Simulation summary

PuSbTe (space group P4/nmm) was studied in PBEsol+SOC, where its DOS within ~0.2 eV of E<sub>F</sub> equals 2.155 states/eV per atom, its largest single-site spin moment (m<sub>max</sub>) equals 4.642 μB and its largest single-atom μ<sub>orb</sub> (magnitude) equals 2.467 μB.